First-principles data

Compound  Symmetry  Method  Formation energy [eV per atom]
BiSbS₃  Pnma, #62  r2SCAN+rVV10  -0.38
MgCdSe₂  I-42d, #122  r2SCAN+rVV10  -1.09
kesterite Cu2ZnGeS4  I-4  r2SCAN+rVV10  -0.57
Zr5RuSb3  P63/mcm  PBEsol  -0.70
Tc₂Ge  I4/mmm, #139  r²SCAN  -0.11
PdGa₂  Fm-3m, #225  r²SCAN  -0.44
CuHg₂BSe₄  I-42m, #121  r²SCAN  -0.17
AgAuTe₂Se₂  P2/c, #13  r2SCAN+rVV10  -0.08
Sr₅Ta₄O₁₅  P-3m1, #164  r2SCAN+rVV10  -3.37
Sc₆Ni₂Pd  Immm, #71  r²SCAN  -0.43
YCu₂P₂  P-3m1, #164  r²SCAN  -0.84
Y₃GaC₃  Pmma, #51  r2SCAN+rVV10  -0.56
Ba₃Si₂B₆O₁₆  P-1, #2  r2SCAN+rVV10  -3.02
Y₅Zn₂Bi  I4/mcm, #140  r²SCAN  -0.51
LaCuGa₂  Cmcm, #63  r²SCAN  -0.60
Cu₂CdSnSe₂S₂  C2, #5  r2SCAN+rVV10  -0.48
La4Os6O19  I23  r²SCAN  -2.09
Ba5Ag2Au2  Cmce  r²SCAN  -0.45
Pr₃DyO₆  R-3, #148  r²SCAN  -3.67
SrPrInO₄  P2₁2₁2₁, #19  HSE06  -2.58
Ta₂PtSe₆  P-31m, #162  r2SCAN+D4  -0.64
Gd₂NiPtO₆  P2₁/c, #14  r²SCAN  -2.36
ZnAlPS  R3m, #160  r2SCAN+rVV10  -0.86
Sc3Zr  Pm-3m  r²SCAN  0.08
Y₆Ir₂O  C2/m, #12  r²SCAN  -1.18
MoIn7Ga8Sb16  I-42m  r2SCAN+rVV10  -0.10
WMo₃  Fm-3m, #225  r²SCAN  0.00
Ba₂YBiO₆  C2/m, #12  r²SCAN  -2.67
rock-salt ScSe  Fm-3m, #225  PBEsol  -1.68
Sb5Se8  F-43m  r²SCAN  -0.20
HoInTe₂  R-3m, #166  r2SCAN+rVV10  -1.12
BaCaVO(PO4)2  P21/c  r2SCAN+U  -2.99